Simulation summary

Ca₂Pd₄SnSi₃ (space group P-4m2), arsenic on the tin site (As_{Sn}), 1 in every 4 substituted | DFT-r2SCAN | density of electronic states g(E) within roughly 0.4 eV on either side of the Fermi level 0.450 states/eV per atom
In₆AlGaAs₂Sb₆ (space group Cm) | DFT-PBEsol | ΔHf -0.09 eV atom⁻¹